First-principles data

formula  system  method  remark  result
β-gallium oxide  Be atom occupying a Ga lattice site next to a S atom occupying an O lattice site, charge 0, spin 1/2, on the Ga site with 4 O at a mean 1.84 Å and the O site with 3 Ga at a mean 1.91 Å, about Cs symmetry, nucleus: Ga with 5 O at 1.93 to 2.11 Å and 1 S at 2.32 Å, 2.32 Å from the atom with the most spin, mean of 2 alike  HSE06  this charge is never the stable one  ⁶⁹Ga quadrupolar coupling constant CQ -7.87 MHz; quadrupolar asymmetry parameter ηQ 0.87; spin-up minus spin-down electron count in the atom's Voronoi cell -0.002 electrons; atomic s spin population ρs (PAW sphere) -0.003 electrons; local p-channel spin population (PAW-sphere projection) -0.004 electrons; d-orbital spin population in the atom's PAW sphere 0.001 electrons
wurtzite gallium nitride  Ir atom occupying a Ga lattice site, charge -1, spin 3/2, about C3v symmetry, nucleus: Ga with 4 N at 1.90 to 1.96 Å, 3.19 Å from the atom with the most spin, mean of 6 alike  PBEsol on HSE06 geometries  -  ⁶⁹Ga quadrupolar coupling constant CQ -12.1 MHz; spin-up minus spin-down electron count in the atom's Voronoi cell 0.022 electrons